First-principles data

Within PBE, a (100) slab of rutile vanadium dioxide (9.2 Å film) is found to have a workfunction of 5.8 eV. When VO2 (P21/c) is measured, the work function is 4.81 eV.
Within PBE+D3(BJ), InGa5P3Sb2As (Pm) is found to have a volume per atom of 24 Å³/atom.
Within r²SCAN, a (100) slab of γ-triphosphorus pentanitride (Imm2, orthorhombic) (3.9 Å film) (remark: doubtful: the gap is so narrow that the bands may be crossed or inverted) is found to have a calculated minimum direct band gap of 0.252 eV.
ordered In$_{0.5}$Al$_{0.5}$N (P3m1, trigonal) was studied in PET-OMat-S (machine-learned potential), where its volume per atom equals 13 Å³/atom.